First-principles data

- La0.5Bi0.5Al0.75Sc0.25O3/LaGaO3 interface, coherently strained to (001)-oriented LaGaO3: a dielectric-dependent hybrid + SOC hole barrier from La0.5Bi0.5Al0.75Sc0.25O3 into LaGaO3 0.443 eV, calculated E_g(La0.5Bi0.5Al0.75Sc0.25O3) 4.20 eV, calculated E_g(LaGaO3) 5.82 eV
- InAs0.875Sb0.125/Zn0.6875Mg0.3125Te interface, coherently strained to (110)-oriented InAs: HSE06 + SOC hole barrier from InAs0.875Sb0.125 into Zn0.6875Mg0.3125Te 0.450 eV, calculated E_g(InAs0.875Sb0.125) 0.151 eV, calculated E_g(Zn0.6875Mg0.3125Te) 2.21 eV